[r2SCAN+rVV10] initially clean (10-10) facet of wurtzite-phase ZnO with HF adsorbed to an areal density of 1.5 × 10¹⁴ cm⁻², in-plane supercell area: 1.34 nm2 (remark: from a provisional projection): F-Zn ICOHP (avg.), added F attached to 1 Zn = -2.08 eV, mean F-Zn bond order (ICOBI) for added F bonded to 1 Zn = 0.25
[DFT (PBEsol)] perovskite modification of LaLuO3, (001) epilayer with +2% biaxial strain, sp. gr. P21/m (remark: not checked against measurements): strain-induced energy change ΔE from the zero-stress state = 43.8 meV per formula unit, mean in-plane stress (positive for tension) = 4.9 GPa